According to HSE06 on r2SCAN geometries, an O atom (bonded to 1 In, 1 Ga and 1 Zn; 2.90 Å from the defect) at an O vacancy holding one H (charge -1; as H on metal; the missing O was bonded to 2 In, 1 Ga and 1 Zn; nearest metals Ga at 1.8 Å, In at 1.9 Å, Zn at 2.6 Å, In at 3.0 Å and Ga at 3.6 Å) in amorphous indium gallium zinc oxide with an atomic ratio of In:Ga:Zn = 1:3:2 (remark: such values missed their lab check; a learned potential made the glass; it may ionize in a larger cell; metals trap two of the electrons, and in HSE06 such forms are almost never as stable as charge +1) has a ¹⁷O C_Q of 5.43 MHz.

At the r2SCAN+rVV10 level, the reaction Ru(chd)(CO)3 → Ru(chd)(CO)2* + CO (neutral ligand's displacement; chd = 1,3-cyclohexadiene) on α-cristobalite SiO2(101) with 4.9 single silanols per nm² (1.63 nm² cell) shows a d(Ru–O) at the TS (bond formed) of 2.66 angstrom, a d(Ru–C) at the TS (bond cleaved) of 2.72 angstrom and a lower bound on the imaginary frequency of the transition state of 88 cm-1.

According to ωB97M-V/SMD//B3LYP-D4 with 12 explicit outer waters and a learned potential's vibrations, the aqueous conversion of [Al(C6H6O7)(H2O)3]⁺ (octahedral, singlet, ligand bound by 1 alcohol OH and 2 carboxyl O, protonated at carboxyl O and coordinated alcohol O) to [Al(C6H7O7)(OH)(H2O)4]⁺ (octahedral, singlet, ligand bound by 1 carboxyl O, protonated at alcohol O and carboxyl O ×2) (balanced by liquid water; ligand, in any protonation state: citrate) (remark: not checked against measurements; unsure by about 10 kJ/mol) has a Gibbs energy change under standard-state conditions at 25 °C of 39.0 kJ mol⁻¹.

At the PBEsol (partly with r2SCAN force constants) + T-matrix and Boltzmann transport level, a F_P center in zinc-blende AlP (neutral, off-site F, vacancy–interstitial-like, defect concentration 1×10²⁰ cm⁻³) (remark: the same calculation in r2SCAN missed its lab check) shows a loss of lattice thermal conductivity (LTC) at 300 K of 58 % and an added lattice thermal resistivity Δ(1/κL) at 300 K of 17 m K/kW.

According to r2SCAN, the three-layer twin on (111) in TeZn in F-43m (for the two interfaces together) has a normal displacement across the fault (positive for expansion) of 0.035 angstrom and a change in electron potential energy across the fault in the direction of the cation face of -0.018 eV.

At the ωB97X-D3(BJ) level, the product complex of the gas-phase ligand exchange Pt(acac)2 + Zn(C2H5)2 → Pt(C2H5)(acac) + Zn(C2H5)(acac) (singlet; acac: acetylacetonate) shows an entropy change from the isolated reactants at 298 K and 1 bar of -182.9 J/(mol K), a length of the additional O-Zn bond between the two reactants of 2.17 angstrom, a Mayer bond order for the additional inter-reactant O-Zn bond of 0.21 and a Σq_Hirshfeld (atoms of reactant 1) of 0.02 e.

According to ωB97M-V//ωB97X-D3(BJ), the gas-phase dissociative ionization e⁻ + SiMe2(NMe2)2 → SiMe2(NMe2) + NMe2⁺ + 2 e⁻ (remark: not checked against measurements; a ground state's spin is unsure; the ion is taken intact, though it has a lower isomer) has a 0 K thermochemical threshold energy of 12.99 eV.

At the r2SCAN level, a Sb_Al center in ordered Ga0.125Al0.875N in Cm (ordered compound, not a random alloy, Wyckoff site 4b, 4 × N at d_avg = 1.89 Å) shows a nearest-neighbour Sb–N distance, charge state -2 of 2.16 angstrom and a distance of the Sb atom from the lattice site, charge -2 of 0.44 angstrom.

At the HSE06 on r2SCAN+rVV10 geometries level, a free-standing (110) slab of monoclinic (P21/c) HfO2 with 8 cation layers (1 × (O → NH) per face per cell, cell area 38 Å²) (remark: this method missed its lab check; sensitive to the arrangement of H; the k-mesh can miss a band edge) shows an ionisation potential from the bulk valence band maximum averaged over the two faces of 6.56 eV.

At the a collision-limit estimate on ωB97M-V//PBE0-D3(BJ) level, the gas-phase reaction TaF4I → TaF4 + I (remark: not checked against measurements) shows an upper-limit estimate of log10(k∞ / s⁻¹) at T = 200 °C of -10.4, an upper-limit estimate of log10(k∞ / s⁻¹) at T = 300 °C of -5.7 and an upper-limit estimate of log10(k∞ / s⁻¹) at T = 400 °C of -2.4.

According to rev-vdW-DF2, the reaction of adsorbed cyclo[CH(O)CHCHCHCH] with adsorbed O to adsorbed cyclo[CCH(O)CHCHCH] and OH on Rh(211) (remark: not checked against measurements) has a reaction energy with each species adsorbed separately of -0.10 eV.

At the r2SCAN+rVV10 level, Al-doped rutile TiO2 with 2 Al replacing Ti and 1 O vacancy per 16 formula units (lowest-energy configuration found, (101) film coherently strained to MoO2, space group P1) (remark: not checked against measurements; the rutile cell can't hold a distortion that may lower it; for one orientation of the dopants) shows an O character of the VBM of 0.96, a CBM Ti fraction of 0.94 and a CBM O fraction of 0.06.